Simulation summary

Task: estimate the r2SCAN result for Ba5(AsO4)2(SO4)S (Pm).
Answer: S 3p electron count per atom (filled states) 3.3, S 3p-band center vs. VBM (occupied states) -1.56 eV, O 2p electron count per atom (filled states) 5.0 and O 2p-band center vs. VBM (occupied states) -4.04 eV